We ran AM05 on IrNiCuAl in P4mm and found that its density of electronic states g(E) within roughly 0.2 eV on either side of the Fermi level is 0.691 states/eV per atom and its avg. Fermi velocity vF is 3.093 10⁵ m/s.